DFT results

Sn2Ge5 (space group P-1), Sb substituting for Ge (site 2 of 5), 1 in 20
functional: HSE06 hybrid DFT
remark: doubtful
substitution energy: 0.60 eV

AlCu2 (space group No. 164), (10-10)-oriented surface, 3.6 Å slab
functional: r2SCAN+D3(BJ)-ATM
surface energy: 1.97 J/m²